AgBrO₂Sr₂ (R3̄m), (112̄0) face, 4.0 Å thick layer / HSE06 / E_vac − E_CBM 1.5 eV
CuGaOS (P2₁/c), (001) face, 5.9 Å thick layer / HSE06 / E_vac − E_CBM 3.3 eV
cesium strontium bromide (R3c), (112̄0) face, 4.2 Å thick layer / SCAN+rVV10 / E_vac − E_CBM 1.9 eV
Br₃CsIn (R3̄), (101̄0) face, 9.4 Å thick layer / HSE06 / E_vac − E_CBM 3.9 eV
wurtzite-derived Mg₂N₃Sb (Cmc2₁), (110) face, 5.1 Å thick layer / r2SCAN / E_vac − E_CBM 4.3 eV
vanadium dioxide (P1̄), (100) face, 13.8 Å thick layer / HSE06 / E_vac − E_CBM 3.7 eV
Sb₂SrZn (I4/mmm), (100) face, 4.4 Å thick layer / PBEsol / E_vac − E_CBM 4.0 eV
Sr2In2O5, (100) film, about 14 Å thick (on the ordered crystal's own axes) / PBEsol / E_vac − E_CBM 2.7 eV
BeCN₂ (I4̄2d), (110) face, 10.9 Å thick layer / LDA / E_vac − E_CBM 2.4 eV
BaSrTe2 (R-3m), (11-20) surface, 9.6 Å film / r2SCAN / E_vac − E_CBM 2.3 eV
K2AgVS4 (Fddd), (010) surface, 9.6 Å film / r2SCAN / E_vac − E_CBM 4.3 eV
Sn3S5Se, Bi substituting for S (site 2 of 2) in a sheet, 1 in 20 / HSE06 (remark: doubtful) / E_vac − E_CBM 5.5 eV
Ga3PAs2 (C2221), (110) surface, 10.6 Å film / WC / E_vac − E_CBM 4.0 eV
AgBaI₃ (C2/m), (001) face, 10.2 Å thick layer / HSE06 / E_vac − E_CBM 2.5 eV
strontium zirconium oxide (C2/c), (001) face, 8.3 Å thick layer / PBEsol / E_vac − E_CBM 2.3 eV
ZrSnS4 (Pmn21), sheet, 1 layer / rev-vdW-DF2 / E_vac − E_CBM 6.5 eV
ordered Mg₀.₂Cd₀.₈O, (001) film, thickness ≈ 9 Å / vdW-DF3-opt1 / E_vac − E_CBM 4.8 eV
As₂HgK₂Na₂ (R3̄m), (0001) face, 9.4 Å thick layer / HSE06 / E_vac − E_CBM 1.2 eV
Ge₂Sn (I4₁/amd), (001) face, 13.5 Å layer with hydrogen surface passivation / PBEsol / E_vac − E_CBM 4.3 eV
ordered Sn₀.₂Ge₀.₈ (I4₁/a), (101) face, 9.9 Å layer with hydrogen surface passivation / HSE06 / E_vac − E_CBM 3.4 eV
strontium titanium oxide (R3̄), (112̄0) face, 8.0 Å thick layer / HISS / E_vac − E_CBM 1.4 eV; vs lab value: SrTiO3 (Pm-3m): electron affinity = 3.9 eV
BeCd4SSe4 (R3m), (11-20) surface, 6.2 Å film / r2SCAN / E_vac − E_CBM 3.9 eV
Cu2V2O7 (Fdd2), (010) surface, 10.2 Å film / r2SCAN (remark: not the ground state) / E_vac − E_CBM 6.2 eV
BrCl₅Cs₂Os (I4mm), (100) face, 14.6 Å thick layer / HSE12s / E_vac − E_CBM 4.9 eV
AuPS2 (Pm), sheet, 1 layer / r2SCAN+D3(BJ) (remark: doubtful) / E_vac − E_CBM 3.9 eV
CdLiPSe₄ (I4̄), (100) face, 6.2 Å thick layer / LDA / E_vac − E_CBM 3.9 eV
KNaRbSb (F4̄3m), (110) face, 5.8 Å thick layer / HISS / E_vac − E_CBM 1.5 eV
MgCd2Se3 (P-3m1), (10-10) surface, 3.4 Å film / PBEsol / E_vac − E_CBM 4.6 eV
ordered Mg₀.₄Zn₀.₆S₀.₆Te₀.₄ (R3m), (112̄0) face, 6.1 Å thick layer / PBEsol / E_vac − E_CBM 3.3 eV
ordered CdS₀.₂Se₀.₈ (I4̄), (100) face, 9.5 Å thick layer / HISS / E_vac − E_CBM 4.5 eV
ISY, sheet / r2SCAN / E_vac − E_CBM 3.7 eV
rubidium hydrogen sulfide (Cmcm), (100) face, 4.9 Å thick layer / PBEsol / E_vac − E_CBM 1.4 eV